Calculations on a S-on-O substitution (S_O) in corundum (aluminum(III) oxide) (charge +1, spin 1/2, about C2 symmetry, nucleus: Al with 6 O at 1.84 to 2.06 Å, 4.74 Å from the atom with the most spin, mean of 2 alike) with PBEsol on HSE06 geometries (remark: this charge is never the stable one) yield a quadrupole coupling eQVzz/h of ²⁷Al of 3.38 MHz and a net spin on the atom (in its Voronoi cell) of 0.005 electrons.